formula  symmetry  system  method  frequency at which the normalised accumulated lattice thermal conductivity for 100 nm crystallites reaches 50% [cm-1]  frequency at which the normalised accumulated lattice thermal conductivity for 100 nm crystallites reaches 90% [cm-1]
Cu2CdGeTeSe3  Cm, no. 8  evaluated at temperature T = 300 K  r²SCAN+rVV10  38  96